An O atom (neighbours In at 2.07 Å (which has 3 O), In at 2.08 Å (6 O), In at 2.13 Å (6 O); 3.4 Å from the defect) at an O vacancy holding one H (charge 0; as H on metal; the missing O was bonded to 3 In and 1 Zn; nearest metals Zn at 1.9 Å, In at 2.2 Å, In at 2.8 Å, In at 3.4 Å and Zn at 3.8 Å) in amorphous phase of In-Ga-Zn-O with 1:1:2 cation stoichiometry was studied in r²SCAN (remark: a learned potential made the glass; this form is never the stable one in HSE06), where its s contribution to the local spin moment in the PAW sphere equals 0.007 electrons and its p-orbital spin population in the atom's PAW sphere equals 0.090 electrons.

the reaction BF2* → BF* + F* on Mo(111) was studied in RPBE//rev-vdW-DF2, where its Ea from the adsorbed reactant equals 0.50 eV.

Within scalar-relativistic r2SCAN, the isolated neutral C–Cl diatomic system (lowest state found, impact parameter b = 0, vs. Ecm) (remark: not checked against measurements) is found to have an internuclear separation at closest approach for E = 1000 eV of 0.3079 Å and an internuclear separation at closest approach for E = 3000 eV of 0.1785 Å.

An H atom (neighbours Ga at 1.63 Å (which has 3 O), In at 2.03 Å (5 O); nearest O at 2.67 and 2.78 Å) at an O vacancy holding one H (charge +1; as H on metal; the missing O was bonded to 3 In and 1 Ga; nearest metals Ga at 1.7 Å, In at 2.2 Å, In at 2.5 Å, Ga at 3.3 Å and In at 3.4 Å) in a-InGaO (In:Ga = 3:1) was studied in r²SCAN (remark: such values missed their lab check, which had only other elements; a learned potential made the glass), where its ²H quadrupole coupling constant C_Q equals 0.068 MHz and its electric field gradient asymmetry parameter equals 0.33.